Compound  Space group  System  Theory  Cu-induced volume change per dopant atom [Å³]
Zr4MgC2N3  Immm, No. 71  dilute Cu solute  r2SCAN  1.8
BeV2Ta3Si3  P6_3/mcm, No. 193  dilute Cu solute  r2SCAN  -3.6
alpha-titanium silicon carbide  -  dilute Cu solute  r2SCAN  1.8
rock salt zirconium carbide  Fm-3m, No. 225  dilute Cu solute  r2SCAN  9.8
Zr3ScMgCN4  Imm2, No. 44  dilute Cu solute  r2SCAN  2.0